Calculated properties

According to r2SCAN meta-GGA, VPO5 in Pmmn, No. 59 has a magnetic moment of 0.00 μB per atom.

At the r2SCAN meta-GGA level, a (311)-oriented V2MoIn surface in Fm-3m, No. 225 shows a surface energy of 2.01 J/m².